At the hybrid DFT (HSE06) level, a neutral vacant oxygen site in gadolinium tin oxide (GdSnO) (#129) (supercell of 24 atoms) (remark: doubtful) shows a N(E) within ~0.4 eV of E_F of 0.199 states/eV per atom and a M_tot per cell of 57.15 μB.

At the r²SCAN+D3(BJ) level, Mo2V2S7Se (P1) shows a N(E) within ~0.4 eV of E_F of 0.514 states/eV per atom.

At the DFT (r2SCAN) level, Sr3Pt4Zn4 (Immm) (remark: doubtful) shows a N(E) within ~0.4 eV of E_F of 0.324 states/eV per atom.

According to r²SCAN+rVV10, Be substituting for Si in Co3Si (P63/mmc) (1 in 6) (remark: doubtful: the cells may be in different spin or electronic states, so their differences needn't come from the stated change) has a N(E) within ~0.4 eV of E_F of 0.911 states/eV per atom and a M_tot per cell of 24.17 μB.

At the hybrid DFT (HSE06) level, titanium vanadium carbide (TiVC) (#119) shows a N(E) within ~0.4 eV of E_F of 0.388 states/eV per atom.

According to DFT (LDA), the La-Ni-Ga compound La2NiGa10 (#139) has a N(E) within ~0.4 eV of E_F of 0.245 states/eV per atom.

According to r²SCAN+rVV10, neutral cobalt on the nickel site in iron cobalt nickel sulfide (FeCoNi4S8) (#119) (supercell of 28 atoms) has a N(E) within ~0.4 eV of E_F of 0.496 states/eV per atom.

At the r²SCAN+SOC level, SrZn3Ga2 (P6/mmm) shows a N(E) within ~0.4 eV of E_F of 0.306 states/eV per atom.

At the WC level, the Nb-Fe compound Nb6Fe7 (#166) shows a N(E) within ~0.4 eV of E_F of 1.192 states/eV per atom, a spin polarization near the Fermi level of -6.80 % and a max. atomic spin moment m_s of 1.235 μB.

At the DFT-PBEsol level, lead at the aluminum position (next to 3 Al, 12 Fe and 1 Nb) in Nb-Fe-Al compound NbFe8Al3 (#156) (1 of 9 replaced) shows a N(E) within ~0.4 eV of E_F of 0.986 states/eV per atom, a spin polarization near the Fermi level of 0.92 %, a M_tot per cell of 32.79 μB and a max. atomic spin moment m_s of 1.682 μB.

At the HSEsol level, substitutional magnesium in bcc V (1 of 32 replaced) shows a N(E) within ~0.4 eV of E_F of 1.114 states/eV per atom.

According to rev-vdW-DF2, a neutral Pt vacancy (site 4 of 5) in Pt5Cu3 (P1) (24-atom cell) has a N(E) within ~0.4 eV of E_F of 0.898 states/eV per atom.

According to TM, a neutral Au vacancy in Ba5RhAu2 (Pbam) (32-atom cell) has a N(E) within ~0.4 eV of E_F of 0.740 states/eV per atom.

According to BEEF-vdW, a neutral Zr vacancy (14-fold site) in Zr4RhCu3 (R-3m) (32-atom cell) has a N(E) within ~0.4 eV of E_F of 0.888 states/eV per atom.

At the EV93 level, TiMo2SiC4 (#156) shows a N(E) within ~0.4 eV of E_F of 0.290 states/eV per atom.

At the HSE03 level, magnesium cadmium copper silicide (MgCdCu3Si) (#186) (remark: doubtful) shows a N(E) within ~0.4 eV of E_F of 0.190 states/eV per atom.